Computed values

VWRhPt (#47), substitutional Ni on the Pt site, 1 in every 8 substituted by PBEsol => density of states within about 0.4 eV of the Fermi level 0.659 states/eV per atom
Ti3Ta3Si4 (#5), substitutional Sb on the Si site (site 3 of 3), 1 in every 12 substituted by r2SCAN+SOC => density of states within about 0.4 eV of the Fermi level 0.345 states/eV per atom
Sc3AsSe2 (#12), (010) facet, 17.2 Å thick film by r²SCAN => density of states within about 0.2 eV of the Fermi level 0.546 states/eV per atom
Ta4SnC2P, (11-20) surface slab, ≈8-Å-thick layer, indices in the ordered crystal's lattice basis by HSE06 => calculated band gap 0.0 eV
CsNa2F3 (#71) by HSE06 => calculated widest gap near the Fermi level 7.658 eV, calculated gap between filled and empty levels 7.658 eV
CoNi4Cu5 (#12) by HISS => calculated band gap 0.0 eV
CsVI3 (P63/mmc), (10-10) surface, 20.7 Å film by HSE06 (remark: not the ground state) => mean distance to the nearest neighbour 3.099 Å, distance between the film's outermost nuclei 18.89 Å, shortest distance between two atoms 2.850 Å
Ni9Ge2As (#123), neutral antisite Ge on the Ni sublattice (site 4 of 4), 48-atom supercell by r²SCAN => density of states within about 0.4 eV of the Fermi level 0.676 states/eV per atom
HfGeO4 (hafnium germanate) (#18), (010) facet, 10.0 Å thick film by LDA => electron affinity 3.8 eV
Cd2HgZn2Se5 (R3m), (11-20) surface, 8.3 Å film by HISS => calculated smallest direct gap 2.454 eV
Ti2Sn2SSe7 (#156), neutral Se vacancy defect (site 3 of 7), 36-atom supercell by PBE0+SOC => calculated widest gap near the Fermi level 1.091 eV, calculated gap between filled and empty levels 1.091 eV
MgCd3Hg3S7 (P1), Al substituting for Cd (site 1 of 3), 1 in 6 by LDA (remark: doubtful: it includes the strain energy of another functional's geometry) => substitution energy -0.6 eV
Sr3Sb2S4Te2 (R-3m), neutral S vacancy (next to 3 Sb and 3 Sr), 33-atom cell, from the pure elements by HSE06+D3(BJ) (remark: doubtful: it includes the strain energy of another functional's geometry) => formation energy 3.1 eV
Ga4N3P (#31), neutral N vacancy defect (site 2 of 2), 32-atom supercell by r2SCAN+rVV10 (remark: doubtful: the moment doesn't fit the electron count, so bands are partly filled on this k-mesh) => net spin moment of the cell 0.500 μB, largest spin moment on one atom 0.034 μB
NpOSe (P4/nmm), Sb substituting for Se, 1 in 8 by MACE-MPA-0 (machine-learned potential) => substitution energy 1.7 eV
CsRb3Pt2Bi4 (#38) by HSE06 => formation energy -0.5 eV/atom
W2S3Te (#156) by r2SCAN+D3(BJ) => lattice constant a 3.253 Å, lattice constant c 25.62 Å
tetragonal strontium cobalt tungstate, (100) facet, 8.3 Å thick film by r2SCAN+rVV10 (remark: not the ground state) => density of states within about 0.2 eV of the Fermi level 0.184 states/eV per atom, spin polarisation near the Fermi level -100 %, largest spin moment on one atom 2.468 μB
TaNbMoP3 (#156), substitutional Te on the P site (next to 3 Nb and 3 Ta), 1 in every 12 substituted by r²SCAN => density of states within about 0.4 eV of the Fermi level 0.371 states/eV per atom
ScRh4Ga3 (#166) by PET-OMat-S (machine-learned potential) => shear modulus (Hill average) 63.04 GPa, Young's modulus (Hill average) 168.1 GPa, elastic constant C11 257.3 GPa, elastic constant C12 133.1 GPa, elastic constant C13 110.9 GPa, elastic constant C33 288.5 GPa
V2Pt3 (#139), (110) facet, 7.6 Å thick film by r²SCAN => density of states within about 0.2 eV of the Fermi level 1.091 states/eV per atom
alpha-molybdic oxide (#62), substitutional Ge on the O site (site 1 of 3), x_Ge = 8.33% by DD-r2SCANH => calculated gap between filled and empty levels 0.000 eV
Ru (ruthenium metal) (#166), (11-20) facet, 6.7 Å thick film by r²SCAN => mean distance to the nearest neighbour 2.561 Å, distance between the film's outermost nuclei 5.197 Å, shortest distance between two atoms 2.525 Å
CsCuF3 (#127), (101) facet, 8.4 Å thick film by HSE06 => ionization energy 7.5 eV
CoNi5Cu4 (P4/mmm), (110) surface, 3.5 Å film by r²SCAN (remark: doubtful) => spin polarisation near the Fermi level -77.09 %
Cs2ThBr6 (#225) by HSE06 => formation energy -2.1 eV/atom
MnS5F (#1), nanosheet, 1 layer thick by HSE06 (remark: doubtful: it includes the strain energy of another functional's geometry) => formation energy -0.4 eV/atom
La2CoPd3Ge4 (P4mm), Y substituting for La (18-fold site), 1 in 8 by LDA (remark: doubtful: it includes the strain energy of another functional's geometry) => substitution energy 0.0 eV
SnHg3S4 (#121) by PBEsol => mean electron effective mass 0.28 m_e
TaW2Mo2 (#166) by r2SCAN-L => calculated band gap 0.0 eV
Fr5HF4 (I4/m), (001) surface, 9.2 Å film by HSE06 => distance between the film's outermost nuclei 6.357 Å, shortest distance between two atoms 3.008 Å
Ta4TiRu7 (#156) by r²SCAN => formation energy -0.2 eV/atom